V_O near the GeO₂/Ge(001) interface, 2.5 Å into the amorphous GeO2 from interface 2, at a site bonded to 2 Ge by TASK (remark: one site in one model; one charge is only metastable; not converged with the cell's size; the same calculation in HSE06 missed its lab check) => thermodynamic transition level ε(+2/+1) relative to the Ge valence band maximum -1.18 eV, thermodynamic transition level ε(+1/0) relative to the Ge valence band maximum -0.75 eV